Calculated properties

Ca2MgZn4Al3 (P-4m2), neutral Zn-on-Al antisite (5-fold site), 30-atom cell, from the pure elements by rev-vdW-DF2 (remark: doubtful: it includes the strain energy of another functional's geometry) → defect formation enthalpy ΔH_f 0.1 eV
ordered TaWSe₂.₅Te₁.₅ (P1, triclinic), neutral selenium vacancy (site 4 of 5), 24 atoms/cell by optB88-vdW → mean density of states in a window of roughly ±0.4 eV centred on E_F 0.397 states/eV per atom
AgCd₂AlS₄ (I4̄2m, tetragonal), (100)-oriented surface, 8.6 Å slab by HSE03 → theoretical VBM–CBM gap 2.1 eV
InAl7As7Sb (Cm), neutral Al-on-As antisite (site 1 of 7), 48-atom cell by PBEsol → theoretical widest band gap in the vicinity of the Fermi level 0.689 eV, theoretical gap between the highest occupied and lowest unoccupied levels 0.000 eV
ordered MoSe₀.₅Te₁.₅ (Cm, monoclinic), atomically thin sheet, 2 layers thick by HSE06 (remark: doubtful) → VBM depth below vacuum 5.5 eV
BaLaMn₂S₅ (P4/mmm, tetragonal), iodine dopant on a sulfur site (site 2 of 2), 1/20 substitution by HSE06 (remark: not the ground state; doubtful) → mean density of states in a window of roughly ±0.4 eV centred on E_F 0.088 states/eV per atom
BaFeRhP2 (I-4m2) by PBEsol → V/N 18 Å³ per atom
Ru₃Te₈ (R3̄, rhombohedral), neutral ruthenium vacancy, 33-atom supercell, Ru-rich conditions by r²SCAN+rVV10 → defect formation enthalpy ΔH_f 1.4 eV
MnFe5PdNi3 (P4mm) by r²SCAN → lattice parameter along the a axis 2.602 Å, cell length c 17.91 Å
CaPdBi (Pnma, orthorhombic), (100)-oriented surface, 7.4 Å slab by r²SCAN → surface energy σ 0.9 J/m²
Fe₄Al₃, (001)-cut slab, approx. thickness: 10 Å, orientation: {100} (parent cubic basis), substitution: In for outermost Al by AM05 → E_vac − E_F 3.7 eV
InAl2AsSb2 (Imm2) by PET-OMat-S (machine-learned potential) → Debye temperature derived from elastic moduli 260.4 K
ordered Mg₀.₂₅Cd₀.₇₅S (P4̄m2, tetragonal), selenium dopant on a sulfur site (next to 2 Cd and 2 Mg), 1/16 substitution by MS0 (remark: doubtful: it includes the strain energy of another functional's geometry) → energy of substitution 0.3 eV
LiYW₂O₈ (lithium yttrium tungstate) (P2/c, monoclinic), neutral lithium vacancy, 48-atom supercell, elemental reference states by PBEsol → defect formation enthalpy ΔH_f 5.5 eV
ordered W₀.₂Mo₀.₈S₀.₈Se₁.₂, arsenic dopant on a sulfur site (site 4 of 4) in a sheet, dopant: As, 12.5% by HISS (remark: doubtful: a hybrid seldom loses a moment, so this one has probably kept a false state from its start) → theoretical widest band gap in the vicinity of the Fermi level 1.819 eV, theoretical gap between the highest occupied and lowest unoccupied levels 0.000 eV, net spin magnetic moment per cell 0.000 μ_B, largest on-site spin moment 0.141 μ_B
PtCo₂Cu₃ (Pm, monoclinic) by PBEsol+DMFT → maximum long-time d-shell magnetic moment in the paramagnetic phase 1.214 μ_B, max. instantaneous d moment 1.723 μ_B, ratio of the quasiparticle effective mass to the band mass 3.231
MnPd₄ (I4/m, tetragonal), (110)-oriented surface, 4.3 Å slab by PBEsol (remark: not the ground state) → magnetization M 1.0 μB per atom
NbMoS₂Se₂ (P6̄m2, hexagonal), neutral sulfur-on-molybdenum antisite, 24-atom supercell, elemental reference states by PET-OMat-S (machine-learned potential) (remark: doubtful: it includes the strain energy of another functional's geometry) → defect formation enthalpy ΔH_f 4.7 eV
FrNa₂P (Pmmn, orthorhombic) by PBEsol → Hill shear modulus 8.27 GPa, E_Hill 21.18 GPa, Poisson's ratio (Hill) 0.281, longitudinal sound speed in the polycrystalline material 2.626 km s⁻¹, transverse elastic wave velocity in the polycrystal 1.450 km s⁻¹, Debye temperature derived from elastic moduli 152.0 K
ordered Cd₀.₃₇₅Hg₀.₂₅Zn₀.₃₇₅S (P3m1, trigonal), neutral sulfur vacancy (site 3 of 8), 48-atom supercell, elemental reference states by PBEsol → defect formation enthalpy ΔH_f 1.4 eV
CdInPSe (R3m) by LDA (remark: doubtful: it includes the strain energy of another functional's geometry) → enthalpy of formation -0.4 eV atom⁻¹
Sr₂AsBr (I4₁/amd, tetragonal) by SOGGA → Debye temperature derived from elastic moduli 231.0 K
Pd₅Sn (C2/m, monoclinic) by r²SCAN → minimum interatomic distance 2.769 Å
Ti5NbAl6 (Immm) by PET-OMat-S (machine-learned potential) → Hill shear modulus 64.39 GPa, E_Hill 163.3 GPa, Poisson's ratio (Hill) 0.268, longitudinal sound speed in the polycrystalline material 6.965 km s⁻¹, transverse elastic wave velocity in the polycrystal 3.919 km s⁻¹, Debye temperature derived from elastic moduli 511.9 K
MoAl₄ (Cm, monoclinic), bismuth dopant on an aluminum site (site 4 of 7), 1/24 substitution by MACE-MPA-0 (machine-learned potential) → energy of substitution 1.6 eV
TaCrGe (P-62m) by PBEsol+DMFT → maximum long-time d-shell magnetic moment in the paramagnetic phase 0.301 μ_B, max. instantaneous d moment 1.943 μ_B, ratio of the quasiparticle effective mass to the band mass 1.287
BaCo₂F₆ (P3̄1m, trigonal), (112̄0)-oriented surface, 10.6 Å slab by r²SCAN+rVV10 → VBM depth below vacuum 5.2 eV
MgIn2GeO6 (R3) by GW (G0W0@r²SCAN) → theoretical widest band gap in the vicinity of the Fermi level 3.923 eV, theoretical gap between the highest occupied and lowest unoccupied levels 3.923 eV
TiMo₃ (Cmmm, orthorhombic), (100)-oriented surface, 9.4 Å slab by HSE06 → E_vac − E_F 3.6 eV
Y₂CI₂ (P3̄m1, trigonal), neutral iodine vacancy, 45 atoms/cell by r²SCAN+D3(BJ) → average displacement of first-nearest-neighbor atoms away from the defect site 0.103 Å, maximum change in position of a host atom 0.104 Å
Y₂FeC₄ (Ibam, orthorhombic) by PBEsol+DMFT → maximum long-time d-shell magnetic moment in the paramagnetic phase 0.071 μ_B, max. instantaneous d moment 1.722 μ_B
Ti₃In₂Se₆ (C2/m, monoclinic), (010)-oriented surface, 5.3 Å slab by PBEsol → mean density of states in a window of roughly ±0.2 eV centred on E_F 0.585 states/eV per atom